DFT results

DFT-LDA run on La10In3Sb3 (P-62m), neutral In-on-La antisite (14-fold site), 32-atom cell, from the pure elements (remark: doubtful: it includes the strain energy of another functional's geometry) finished: ΔE_f = 0.58 eV
HSE03+SOC run on Pt₂YMg, slab cut parallel to the (110) plane, ca. 7 Å thick, outermost magnesium exchanged for cadmium (remark: doubtful) finished: vacuum work function = 3.96 eV
DFT-LDA run on orthorhombic Sn₃Ge₂ (F222), Sb substitutional on Sn (site 2 of 3), 1 out of 18 (remark: doubtful: it includes the strain energy of another functional's geometry) finished: substitution energy = 0.51 eV
hybrid DFT (HSE06) run on rhombohedral TaZr₄Hf₃N₈ (R-3m), Pb substitutional on Zr (site 1 of 2), 1 out of 8 finished: substitution energy = 6.67 eV